## cubic Sc2O3 (Ia-3), Mg on Sc's site next to interstitial H, charge 0, on the Sc site with 6 O at 2.08 to 2.16 Å, atom: O with 1 H at 1.02 Å, 1 Mg at 2.19 Å, 3 Sc at 2.21 to 2.36 Å and 1 O at 2.55 Å, 1.0 Å from the defect
HSE06 ΔSCF on r2SCAN geometries results
remark: such values missed their lab check
core-level O 1s binding-energy shift (relative to the perfect crystal): 1.76 eV

## amorphous In-Ga-Zn-O (In:Ga:Zn = 2:1:3), O atom (of a hydroxyl; neighbours Ga at 2.00 Å (which has 5 O), Zn at 2.04 Å (4 O), In at 2.35 Å (6 O); H at 0.974 Å; 0.97 Å from the defect) at interstitial H (charge +1; as a hydroxyl; nearest metals Ga at 2.4 Å, In at 2.5 Å, Zn at 2.6 Å, Zn at 2.7 Å and In at 3.2 Å)
r2SCAN ΔSCF results
remark: a learned potential made the glass; includes a lasting rearrangement of the glass; without the cell's charged background, about 0.2 eV higher per unit of positive charge
core-level O 1s binding-energy shift (relative to its element's mean in the defect-free film): 1.52 eV